formula	case	theory	remark	result
α-Al2O3(1-102) hydroxylated to 4.1 terminal OH and 4.1 bridging OH per nm²	etch step *Al + *OH + HCl(g) + H2O(g) → *Al-Cl + H2O(g) + H2O(g) (HCl turning OH into H2O, with H2O as the proton's relay), A_cell = 1.22 nm²	RPBE//r2SCAN+rVV10	not checked against measurements; a better way to the gas may need less; no saddle was found; the barrier from the intact adsorbed state is unknown; the path is probably at a poor site	max(E_later − E_earlier) over all pairs of states on the reaction pathway, desorption included 1.02 eV
ZnF2 (110)	ligand transfer F* + AlCl(CH3)2 → CH3* + AlFCl(CH3), which hands CH3 to a top Zn atom (originally bonded to 5 F), 1.65 nm² slab cell	HSE06-D3(BJ)//r2SCAN+rVV10	r2SCAN+rVV10 missed its lab check on barriers; a higher saddle may lie on the way; a more strongly bound state lies off this path	largest cumulative energy rise from any state to a later one on the reaction and desorption pathway 2.31 eV
4H-SiC(0001) slab whose top-layer Si atoms are each capped with a single H	etch step (*C)3Si• + CF3I(g) → (*C)3SiI + CF3(g) (the dangling bond taking I from CF3I), A_cell = 0.98 nm²	RPBE//r2SCAN+rVV10	r2SCAN+rVV10 missed its lab check on barriers; no saddle was found; on the hexagonally stacked one of this polytype's two terraces; semilocal DFT tends to lower or remove radicals' barriers	max(E_later − E_earlier) over all pairs of states on the reaction pathway, desorption included 0.00 eV
outward migration of C at the Si-terminated (011) surface of MnP-type RhSi	lattice parameters b < a < c, 1.3 C atoms per nm², most stable site 2.15–4.3 Å deep → most stable site 0–2.15 Å deep	r2SCAN+rVV10 on rescaled rev-vdW-DF2 geometries	not checked against measurements; a whole plane shifted sideways, so it may depend on the slab's size	overall activation energy (no ZPE) 1.23 eV
Si diffusion into the Al-terminated θ-CuAl2(001) surface	θ = 1.4 Si atoms nm⁻², penetration from the preferred surface site to the preferred site 2.15–5 Å deep	rev-vdW-DF2	not checked against measurements; the saddle leads to a state with a displaced host atom	overall activation energy (no ZPE) 1.94 eV
amorphous SiO2 with 4.1 OH per nm²	etch step (*O)2SiF2 + HF(g) + NH3(g) → (*O)SiF3 + *OH + NH3(g) (HF breaking the Si-O back bond, with NH3 as the proton's relay; once the site has reacted with 1 HF), at a site where one Si atom starts bonded to F at 1.57, F at 1.57, O at 1.61, O at 1.61 Å, 1.45 nm² cell	HSE06-D3(BJ)//r2SCAN+rVV10	r2SCAN+rVV10 missed its lab check on barriers; a better way to the gas may need less; one patch of a glass that a learned potential made; one site of one small amorphous model; the surface is metastable, as it has a lower form	largest cumulative energy rise from any state to a later one on the reaction and desorption pathway 1.25 eV
hydroxylated monoclinic ZrO2(001), with 7.5 bridging OH per nm²	reaction O-H* + Ta(NMe2)5 → O-Ta(NMe2)4* + HNMe2 (first ligand exchange), 1.07 nm² cell	ωB97M-V//r2SCAN+rVV10	r2SCAN+rVV10 missed its lab check on barriers; the path ends above the lowest product, and the step's own rise may be far lower	max(Ej − Ei) over all states i and later states j of the reaction path, including the desorbed state 1.15 eV
outward diffusion of Cl at the Al-terminated γ-TiAl(110) surface	indices of the four-atom cell, 1.5 Cl atoms/nm², from its most stable site up to 2.15 Å deep to that on the surface	RPBE on rescaled rev-vdW-DF2 geometries	not checked against measurements; metastable, as a structure with a displaced host atom lies lower; the saddle leads to a state with a displaced host atom	overall activation energy (no ZPE) 0.16 eV
inward diffusion of F at the Mo/Si-terminated tetragonal MoSi2(110) surface	1.9 F atoms/nm², from its most stable site on the surface to that 2.15 to 4.3 Å deep	BEEF-vdW on rescaled rev-vdW-DF2 geometries	not checked against measurements; the saddle leads to a state with a displaced host atom	overall activation energy (no ZPE) 5.75 eV
outward diffusion of S at the Pd(111) surface	1.7 S atoms/nm², from its most stable site 2.15 to 4.3 Å deep to that up to 2.15 Å deep	r2SCAN+rVV10 on rescaled rev-vdW-DF2 geometries	not checked against measurements; the saddle leads to a state with a displaced host atom	overall activation energy (no ZPE) 0.78 eV
inward hopping of B at the Ru (10-10) facet	B areal density 1.4 nm⁻², initial state: most stable surface site, final state: most stable subsurface site no deeper than 2.15 Å	r2SCAN+rVV10 on rescaled rev-vdW-DF2 geometries	not checked against measurements	overall activation energy (no ZPE) 1.57 eV
α-AlF3(01-12) decorated with a single added AlF3 unit	ligand transfer F* + BBr3 → Br* + BFBr2, which hands Br to the added Al atom (originally bonded to 5 F), 1.92 nm² slab cell	r2SCAN+rVV10	this method missed its lab check on barriers; a more strongly bound state lies off this path; the barrier may be largely the molecule's release from another site	largest cumulative energy rise from any state to a later one on the reaction and desorption pathway 0.88 eV
LiF (100)	ligand transfer F* + SiHCl(CH3)2 → H* + SiFCl(CH3)2, which hands H to a top Li atom (originally bonded to 5 F), 1.18 nm² slab cell	HSE06-D3(BJ)//r2SCAN+rVV10	r2SCAN+rVV10 missed its lab check on barriers; a lower path may exist; a surface atom is also pulled from its site; the product has a lower form; the saddle may be that of another motion	largest cumulative energy rise from any state to a later one on the reaction and desorption pathway 3.68 eV
La2O3 (0001) (hexagonal, hydroxylated, 10.0 OH/nm²)	reaction O-H* + O-Ta(NtBu)(NEt2)2* → (O)2Ta(NtBu)(NEt2)* + HNEt2 (later ligand exchange; following O-H* + Ta(NtBu)(NEt2)3 → O-Ta(NtBu)(NEt2)2* + HNEt2; the grafted Ta is bonded to one O and one OH of the surface), in-plane supercell area 1.20 nm²	RPBE//r2SCAN+rVV10	r2SCAN+rVV10 missed its lab check on barriers; may be largely strain; other bonds change too; the path ends above the lowest product, and the step's own rise may be far lower	max(Ej − Ei) over all states i and later states j of the reaction path, including the desorbed state 0.79 eV
inward sulfur diffusion at PtSi(011) (Si-terminated)	lattice parameters b < a < c, 1.3 S atoms per nm², most stable surface site → most stable site 0–2.37 Å deep	rev-vdW-DF2	not checked against measurements; the saddle leads to a state with a displaced host atom	overall activation energy (no ZPE) 3.90 eV; ZPE correction to Ea 0 eV; rate prefactor ν at 300 °C 1.1e+12 s⁻¹
GaN(0001) 2×2 (N adatoms, H-covered)	reaction NH2(g) + H* → NH3(g) (abstraction by a radical) at a surface N adatom, in-plane supercell area 1.05 nm²	rev-vdW-DF2//r2SCAN+rVV10	r2SCAN+rVV10 missed its lab check on barriers; the products lie above the transition state; the saddle covers only part of the step; the saddle may be that of another motion; the surface has already gained unpaired spins	max(Ej − Ei) over all states i and later states j of the reaction path, including the desorbed state 1.61 eV
inward migration of fluorine at the stepped (211) surface of iridium	7 F adatoms per cell (9.6 per nm²), the least tightly bound one going from its lowest-energy absorbed state up to 2.15 Å deep to the lowest-energy one 2.15–4.3 Å deep, the rest staying on the surface	RPBE on rescaled rev-vdW-DF2 geometries	not checked against measurements; metastable, as a structure with a displaced host atom lies over 1 eV lower; a lower minimum on the outer side makes the barrier from there higher; the saddle leads to a state with a displaced host atom	overall activation energy (no ZPE) 0.68 eV
(100) surface of β-ZrF4	ligand transfer F* + HCOOH → HCOO* + HF, which hands HCOO to a top Zr atom (originally bonded to 6 F), 1.54 nm² slab cell	ωB97M-V//r2SCAN+rVV10	r2SCAN+rVV10 missed its lab check on barriers; the product has a lower form; the saddle may be that of another motion	largest cumulative energy rise from any state to a later one on the reaction and desorption pathway 2.10 eV
cubic bixbyite In2O3(111) with a hydroxylated surface of 3.4 bridging OH/nm²	etch step *In + *OH + HBr(g) → *In-Br + H2O(g) (HBr turning OH into H2O), A_cell = 1.78 nm²	rev-vdW-DF2//r2SCAN+rVV10	not checked against measurements; a better way to the gas may need less; no saddle was found	max(E_later − E_earlier) over all pairs of states on the reaction pathway, desorption included 0.90 eV
inward migration of H at the Ni-terminated (100) surface of δ-Ni2Si	cell convention b < a < c, the least tightly bound atom in a 9.6 H/nm² overlayer (5 per cell), the others kept adsorbed, most stable site on the surface → most stable site with depth d ≤ 2.15 Å	rev-vdW-DF2	not checked against measurements; metastable, as a structure with two adatoms bonded lies lower	overall activation energy (no ZPE) 1.22 eV; ZPE correction to Ea -0.02 eV; rate prefactor ν at 300 °C 8e+12 s⁻¹
clean amorphous HfO2 surface	etch step *OH + *OH → *O + H2O(g) (H2O forming from OH and a neighbouring OH; once the site has reacted with 2 HBr), 1.19 nm² slab cell	r2SCAN+rVV10	not checked against measurements; a higher saddle may lie on the way; one patch of a glass that a learned potential made; the initial surface may have a lower form	largest cumulative energy rise from any state to a later one on the reaction and desorption pathway 1.77 eV
B out-diffusion at the W(110) surface	B_sub → B_ads at 1.8 atoms nm⁻², minimum-energy sites, subsurface site taken within the first 2.15 Å	rev-vdW-DF2	not checked against measurements; a lower route may have been missed	overall activation energy (no ZPE) 1.38 eV; ZPE correction to Ea -0.05 eV; rate prefactor ν at 300 °C 1.2e+13 s⁻¹
outward N diffusion at NiAl(100) (Al-terminated)	nitrogen at 1.5 atoms per nm², moving from its lowest energy minimum at depths of 2.15 to 4.3 Å to its lowest at depths up to 2.15 Å	RPBE on rescaled rev-vdW-DF2 geometries	not checked against measurements; run without spin, though it may be magnetic	overall activation energy (no ZPE) 0.31 eV
Si(100)-(2×1), with one H on each dimer atom	reaction Si-H* + Al(OiPr)3 → Si-Al(OiPr)2* + iPrOH (ligand exchange on a hydrogen-ended surface), 1.18 nm² cell	HSE06-D3(BJ)//r2SCAN+rVV10 with a ωB97M-V cluster correction	not checked against measurements	overall barrier Eb (biggest climb from any state to a downstream state, up to and including desorption) 1.37 eV
(110) surface of niobium carrying 0.8 Br per nm² on the terrace	etch step *NbBr2 + *Br → NbBr3(g) (the Nb is an adatom, and takes Br from the terrace), 1.23 nm² slab cell	rev-vdW-DF2//r2SCAN+rVV10	not checked against measurements; a higher saddle may lie on the way; the open-shell product is less sure	largest cumulative energy rise from any state to a later one on the reaction and desorption pathway 6.12 eV
outward B diffusion at stepped Rh(211)	B_sub → B_ads at 1.4 atoms nm⁻², minimum-energy sites, subsurface site taken within the first 2.15 Å	BEEF-vdW on rescaled rev-vdW-DF2 geometries	not checked against measurements	overall activation energy (no ZPE) 0.53 eV
inward migration of nitrogen at the stepped (321) surface of molybdenum	10.8 N/nm² (6/cell), weakest-bound adatom, surface → subsurface (≤ 2.15 Å deep), most stable site of each, rest on the surface	RPBE on rescaled rev-vdW-DF2 geometries	not checked against measurements; a whole plane shifted sideways, so it may depend on the slab's size	overall activation energy (no ZPE) 2.00 eV
β-Si3N4(0001) with 6.0 NH2 and 6.0 NH per nm²	reaction CoCp(CO)2 → Co(C5H5)(CO)* + CO (neutral ligand's displacement), 1.50 nm² cell	rev-vdW-DF2//r2SCAN+rVV10	not checked against measurements; a spin crossing wasn't calculated	max(Ej − Ei) over all states i and later states j of the reaction path, including the desorbed state 1.51 eV
inward hopping of H at the Pt (111) facet	5 H adatoms per cell (10.6 per nm²), the least tightly bound one going from its lowest-energy absorbed state up to 2.15 Å deep to the lowest-energy one 2.15–4.3 Å deep, the rest staying on the surface	rev-vdW-DF2	not checked against measurements	overall activation energy (no ZPE) 0.24 eV; ZPE correction to Ea 0.03 eV; rate prefactor ν at 300 °C 6.7e+12 s⁻¹
migration of the N atom deeper into tetragonal WSi2 at its Si-terminated (112) surface	8 N adatoms per cell (9.7 per nm²), the least tightly bound one going from its lowest-energy absorbed state up to 2.15 Å deep to the lowest-energy one 2.15–4.3 Å deep, the rest staying on the surface	RPBE on rescaled rev-vdW-DF2 geometries	not checked against measurements; the layer reconstructs the surface, and other reconstructions may be lower	overall activation energy (no ZPE) 3.01 eV
outward diffusion of F at the N-terminated ε-TaN(10-11) surface	1.2 F atoms/nm², from its most stable site 2.15 to 4.3 Å deep to that up to 2.15 Å deep	BEEF-vdW on rescaled rev-vdW-DF2 geometries	not checked against measurements; the saddle leads to a state with a displaced host atom	overall activation energy (no ZPE) 2.32 eV
Si0.5Ge0.5(100)-(2×1), with one H on each dimer atom	etch step (*Ge)2(*SiH)Ge• + Cl2(g) → (*Ge)2(*SiH)GeCl + Cl(g) (the dangling bond taking Cl from Cl2), 1.22 nm² cell	RPBE//r2SCAN+rVV10	r2SCAN+rVV10 missed its lab check on barriers; no saddle was found; one random arrangement of the alloy; other bonds change too; semilocal DFT tends to lower or remove radicals' barriers; the barrier from the intact adsorbed state is unknown	max(E_later − E_earlier) over all pairs of states on the reaction pathway, desorption included 1.32 eV